Computed values

LaYV2O6 (P4/mmm) / DFT (PBE) / calculated density 6.119 g/cm^3 / mean NN distance 2.089 Å / a 5.474 Å / c lattice constant 3.855 Å / average V-site bond length (6 nearest neighbors) 1.933 Å
AlCu2O4Sc (P-3m1) / DFT (LDA) / calculated density 5.015 g/cm^3 / mean NN distance 1.855 Å / a 2.990 Å / c lattice constant 11.25 Å / average Al-site bond length (6 nearest neighbors) 1.952 Å
MoN6Nb2RuTa2 (P-6) / DFT (r2SCAN) / calculated density 10.14 g/cm^3 / mean NN distance 2.059 Å / a 5.179 Å / c lattice constant 5.846 Å / average Ru-site bond length (6 nearest neighbors) 2.195 Å
AlN4Sc2Y (Cccm) / DFT (r2SCAN) / calculated density 4.663 g/cm^3 / mean NN distance 2.193 Å / a 6.449 Å / unit-cell parameter b 8.970 Å / c lattice constant 6.447 Å
AlB2N6Sc3 (Amm2) / rev-vdW-DF2 / calculated density 3.227 g/cm^3 / mean NN distance 1.711 Å / a 5.379 Å / unit-cell parameter b 2.897 Å / c lattice constant 17.66 Å / average Sc-site bond length (3 nearest neighbors) 2.026 Å
GaLaO3 (Imma) / DFT (PBEsol) / calculated density 7.279 g/cm^3 / mean NN distance 2.055 Å / a 5.468 Å / unit-cell parameter b 7.739 Å / c lattice constant 5.534 Å / minimum distance from Ga to any other atom 1.974 Å; vs observed: GaLaO3 (perovskite, Pnma): density = 7.208 g/cm³ (from unit-cell volume)
HgPb2S3 (P-3m1) / DFT (PBE) / calculated density 7.847 g/cm^3 / mean NN distance 2.915 Å / a 4.151 Å / c lattice constant 20.17 Å / average Hg-site bond length (6 nearest neighbors) 2.839 Å
W6CoPt (P4/mmm) / DFT (PBEsol) / calculated density 18.96 g/cm^3 / mean NN distance 2.725 Å / a 3.923 Å / c lattice constant 7.722 Å / average Co-site bond length (12 nearest neighbors) 2.730 Å